Q: What does r2SCAN+rVV10 give for the reaction [C6H6N]* + GaCl3 → Cl* + [C6H6N]GaCl2 at a full inhibitor layer of aniline (bound by aniline + OH* → C6H6N* + H2O; 4.2 per nm²), less one molecule per cell, on amorphous HfO₂ with 6.7×10¹⁴ OH/cm² (1.19 nm² cell) (remark: not checked against measurements; one patch of a glass that a learned potential made)?
A: The ΔE_rxn (separated reactants → separated products) is 0.01 eV.